1. model 2 of the SiO2/Si(001) interface, Si atom (bonded to 3 Si at 2.29 to 2.31 Å; 2.3 Å from the defect's centre; 4.0 Å into the Si from the interface) at interstitial H (charge 0; spin moment 1 μB; 1.9 Å into the Si from the interface) in a stack: hybrid DFT (HSE06) (remark: one small model of the interface) ground-state intrinsic atomic orbital charge q_IAO of Si -0.13 e
2. SiO2 on the polar faces of 4H-SiC, added Si atom (bonded to 4 Si at 2.19 to 2.29 Å; 1.2 Å into the 4H-SiC from the interface at the Si face (0001) of 4H-SiC) at Si on C's site (charge +1; spin moment 1 μB; 1.2 Å into the 4H-SiC from the interface at the Si face (0001) of 4H-SiC) in a stack: hybrid DFT (HSE06) (remark: one small model of the interface) ground-state intrinsic atomic orbital charge q_IAO of Si -0.15 e
3. HfO2-on-SiO2 dielectric stack on the (001) surface of silicon, Si atom (bonded to 3 O at 1.63 to 1.65 Å and 1 Si at 2.41 Å; 1.4 Å from the defect's centre; 1.4 Å into the amorphous SiO2 from the SiO2/HfO2 interface nearest the channel's upper face) at an O vacancy (charge 0; 2.7 Å into the amorphous SiO2 from the SiO2/HfO2 interface nearest the channel's upper face) in a stack: hybrid DFT (HSE06) (remark: one small model of the interface) ground-state intrinsic atomic orbital charge q_IAO of Si 1.32 e
4. nitrided SiO2 on Si0.75Ge0.25(110) strained to Si, Si atom (bonded to 4 Si at 2.34 to 2.36 Å; 6.5 Å into the Si0.75Ge0.25 from the interface) in a stack: hybrid DFT (HSE06) (remark: one small model of the interface) ground-state intrinsic atomic orbital charge q_IAO of Si 0.00 e